## C18H16Cl2N2O10 (space group #2)
r²SCAN+rVV10 results
energy of formation: -0.3 eV per atom

## Cs8Sb2Te (space group #71)
r²SCAN+rVV10 results
energy of formation: -0.8 eV per atom

## GdSeS (space group #14)
r2SCAN results
energy of formation: -1.9 eV per atom

## Zr2Te3 (space group #12)
r²SCAN+rVV10 results
energy of formation: -1.0 eV per atom

## Sn3U (space group #221)
r2SCAN results
energy of formation: -0.3 eV per atom
experimental value: formation enthalpy = -96.6 kJ/mol, or -0.25 eV/atom (298 K)

## BiLiCs2 (space group #63)
r²SCAN+rVV10 results
energy of formation: -0.6 eV per atom

## CsGdBeTe3 (space group Cmcm)
r²SCAN+rVV10 results
energy of formation: -1.2 eV per atom

## ordered Ti2Sn0.5Si0.5N (space group #187)
r2SCAN results
energy of formation: -1.2 eV per atom

## SnRhLa3 (space group #38)
r2SCAN results
energy of formation: -0.7 eV per atom

## Hg4Ni (space group #229)
r2SCAN results
energy of formation: 0.0 eV per atom
experimental value: formation enthalpy = -2.4 kcal/mol

## Al7Au3Tm (space group #167)
r2SCAN results
energy of formation: -0.5 eV per atom

## V4OF11 (space group #1)
r²SCAN+U results
energy of formation: -3.1 eV per atom